When cubic CrCu₃ in Pm3̄m, No. 221 is calculated with r2SCAN (remark: not the ground state), the crystallographic density D_x is 7.994 g cm⁻³, the mean nearest-neighbour (NN) spacing is 2.612 Å, the a is 3.694 Å and the mean bond length between the Cu site and its 12 nearest neighbours is 2.612 Å.

When tetragonal Ta₃Ni₄ in I4/mmm, No. 139 (+1.6% biaxial strain in the (110) plane, other dimensions held) is calculated with SevenNet-l3i5 (machine-learned potential), the elastic strain energy is 9.265 meV/atom and the mean in-plane stress (negative in compression) is 6.606 GPa.